{"compound": "Si(100)-(2×1), with one H on each dimer atom", "system": "reaction Si-H* + SiH3Cl → Si-Cl* + SiH4, 1.18 nm² cell", "method": "r2SCAN+rVV10", "remark": "this method missed its lab check on barriers", "surface reaction barrier starting from the adsorbed state [eV]": 1.71, "ΔE‡ relative to the separated reactants [eV]": 1.46}
{"compound": "H/Ge(100)-(2×1) with H-Ge-Ge-H dimers", "system": "etch step (*Ge)2(*GeH)GeH + MeOH(g) → (*Ge)2(*GeH)Ge(OCH3) + H2(g) (MeOH replacing H), 1.28 nm² cell", "method": "HSE06-D3(BJ)//r2SCAN+rVV10 with a ωB97M-V cluster correction", "remark": "r2SCAN+rVV10 missed its lab check on barriers", "E_act (adsorbed reactants → TS) [eV]": 1.90, "saddle-point energy relative to the separated-reactant asymptote [eV]": 1.60, "reverse activation barrier with respect to the adsorbed final state [eV]": 1.79, "overall reaction barrier, taken as the greatest climb from any state to a later one on the energy profile including desorption [eV]": 1.90}
{"compound": "TiN(111), with a full layer of O in the places of the next N, and H on one O in three", "system": "reaction O-H* + Ru(tmm)(CO)3 → O-Ru(CO)3(tmm·H)* (Ru(tmm)(CO)3 = tricarbonyl(trimethylenemethane)ruthenium), 0.93 nm² cell", "method": "r2SCAN+rVV10", "remark": "this method missed its lab check on barriers; a structure isn't fully relaxed; the saddle may be that of another motion", "surface reaction barrier starting from the adsorbed state [eV]": 1.58, "ΔE‡ relative to the separated reactants [eV]": 0.85}
{"compound": "bare Ru(0001)", "system": "reaction CH3O3S* → CH3O2S* + O* at a full inhibitor layer of methanesulfonic acid (bound by MeSO3H → CH3SO3* + ½ H2; 5.7 per nm²), 1.57 nm² cell", "method": "optB88-vdW//r2SCAN+rVV10", "remark": "r2SCAN+rVV10 missed its lab check on layers' densities and losses", "E_a [eV]": 1.47}
{"compound": "Mo(110) with 0.9 O/nm² on the terrace", "system": "etch step *MoO2 + *O → MoO3(g) (the Mo is an adatom, and takes O from the terrace), 1.12 nm² cell", "method": "RPBE//r2SCAN+rVV10", "remark": "not checked against measurements; its electronic state is in doubt", "E_a [eV]": 1.02, "activation energy of the reverse reaction, measured from an intermediate [eV]": 0.52, "effective barrier including desorption, defined as the largest rise from any state to a later state [eV]": 5.08}
{"compound": "methylated amorphous SiO2 (a model of SiOCH), with 2.8 Si-CH3 and 1.4 OH per nm²", "system": "reaction C4H7O2* + H* → nPrCOOH at a full inhibitor layer of butanoic acid (bound by nPrCOOH + OH* → C4H7O2* + H2O; 0.7 per nm²), 1.45 nm² cell", "method": "ωB97M-V//r2SCAN+rVV10", "remark": "r2SCAN+rVV10 missed its lab check on layers' densities and losses; one patch of a glass that a learned potential made; the products lie above the transition state; the saddle may be that of another motion; the slab may have a lower form", "E_a [eV]": 0.65}
{"compound": "OH-covered Cu2O(100) (5.6 bridging OH per nm²), a model for native Cu oxide", "system": "reaction Ru(dmpd)2 → C14H21Ru* + H* (by C-H scission; Ru(dmpd)2 = bis(2,4-dimethylpentadienyl)ruthenium), 1.43 nm² cell", "method": "r2SCAN+rVV10", "remark": "this method missed its lab check on barriers", "surface reaction barrier starting from the adsorbed state [eV]": 1.44, "ΔE‡ relative to the separated reactants [eV]": 0.42}
{"compound": "OH-terminated amorphous TiO2 (4.1 OH nm⁻²)", "system": "reaction C4H9S* → C4H8 + S* + H* at a full inhibitor layer of butanethiol (bound by BuSH + OH* → C4H9S* + H2O; 2.7 per nm²), 1.46 nm² cell", "method": "rev-vdW-DF2//r2SCAN+rVV10", "remark": "r2SCAN+rVV10 missed its lab check on layers' densities and losses; one patch of a glass that a learned potential made", "E_a [eV]": 1.99}
{"compound": "hydroxylated bixbyite Y2O3(111) with 3.1×10¹⁴ cm⁻² bridging OH groups", "system": "reaction O-H* + HfCl4 → O-HfCl3* + HCl (first ligand exchange), 1.94 nm² cell", "method": "ωB97M-V//r2SCAN+rVV10", "remark": "r2SCAN+rVV10 missed its lab check on barriers; a barrierless path may exist; a lower path may exist; the saddle may be that of another motion", "barrier height referenced to the adsorbed state [eV]": 1.66, "ΔE_TS with reactants at infinite separation as reference [eV]": -2.17}
{"compound": "clean Re(0001) surface", "system": "etch step HBr(g) → Br (on 3 Re) + H (on 3 Re) (HBr breaking its H-Br bond), 1.05 nm² cell", "method": "r2SCAN+rVV10", "remark": "not checked against measurements; no saddle was found", "ΔE‡ relative to the initial state [eV]": 0.00}
{"compound": "amorphous-phase HfSiO4", "system": "reaction Si-O + H2O → Si-OH + H-O of one molecule with one Si-O bond, at one 1.59 Å bond picked for a low transition state, with the attacked Si bonded to 4 O, and the leaving O to 1 Si and 1 Hf at an angle of 117° to the bond", "method": "r2SCAN+rVV10", "remark": "barely checked against measurements; a learned potential made the glass; other bonds change too; probably about 0.2 eV too low, to judge by coupled cluster on molecules; the search is unsure in glasses with a metal; includes the molecule's move from another atom, where it may react more easily; the attacked bond doesn't fully break", "ΔE‡ relative to the molecule's lowest minimum beside the bond [eV]": 1.37}
{"compound": "otherwise H-saturated Si(001)(2×1)", "system": "reaction SiH2CH3* + H* → SiH2* + CH4(g) (elimination from an adsorbed fragment; the group's CH3 leaves with the other site's H) at the two atoms of one dimer (Ge-SiH2CH3 and Ge-H), 2.36 nm² cell", "method": "ωB97M-V//r2SCAN+rVV10", "remark": "not checked against measurements", "E_a [eV]": 2.79}
{"compound": "(0001)-oriented α-Al2O3 with a hydroxylated surface, 15.3 bridge-bonded OH per nm²", "system": "reaction O-H* + GaEt3 → O-GaEt2* + C2H6 (first ligand exchange), 1.37 nm² cell", "method": "RPBE//r2SCAN+rVV10", "remark": "r2SCAN+rVV10 missed its lab check on barriers; a higher saddle may lie on the way; a lower path may exist", "barrier height referenced to the adsorbed state [eV]": 1.38, "ΔE_TS with reactants at infinite separation as reference [eV]": 1.79, "E_b,rev referenced to the adsorbed products [eV]": 2.16, "energetic span of the reaction path, desorption included (largest rise from any state to a later one) [eV]": 1.79}
{"compound": "a-Si3N4 surface bearing 4.3 NH2 groups and 4.3 NH groups per nm²", "system": "reaction N-H* + SiH(NMe2)3 → N-Si(NMe2)3* + H2 (SiH(NMe2)3 = tris(dimethylamino)silane), 1.16 nm² cell", "method": "optB88-vdW//r2SCAN+rVV10", "remark": "r2SCAN+rVV10 missed its lab check on barriers; its edge-sharing tetrahedra may be unusually reactive; one patch of a glass that a learned potential made; the adsorbed and transition states count from slightly different forms of the surface; the slab has a lower form", "surface reaction barrier starting from the adsorbed state [eV]": 1.95}
{"compound": "AlN(10-10) with every surface Al capped by one NH2 and every surface N by one H", "system": "reaction N-AlEt2* + H → N-AlEt(CH2CH2)* + H2 (hydrogen abstraction by a radical; following N-H* + AlEt3 → N-AlEt2* + C2H6; the grafted Al is bonded to one N and one NH2 of the surface), 0.93 nm² cell", "method": "HSE06-D3(BJ)//r2SCAN+rVV10", "remark": "not checked against measurements", "E_act (adsorbed reactants → TS) [eV]": 0.08, "saddle-point energy relative to the reactant asymptote [eV]": 0.14, "reverse activation barrier E_a,r with respect to the adsorbed products [eV]": 0.55, "overall barrier for reaction and desorption, taken as the largest uphill energy difference from any earlier to any later state [eV]": 0.14}
{"compound": "Cl-terminated Si(001)-(2×1) with a subsurface C neighbour (one atom, just below the reaction site)", "system": "reaction H(g) + Cl* → HCl(g) (abstraction by a radical) at a surface Si atom, 2.36 nm² cell", "method": "RPBE//r2SCAN+rVV10", "remark": "r2SCAN+rVV10 missed its lab check on barriers", "barrier height referenced to the adsorbed state [eV]": 0.22, "ΔE_TS with reactants at infinite separation as reference [eV]": 0.29, "E_b,rev referenced to the adsorbed products [eV]": 1.03, "energetic span of the reaction path, desorption included (largest rise from any state to a later one) [eV]": 0.29}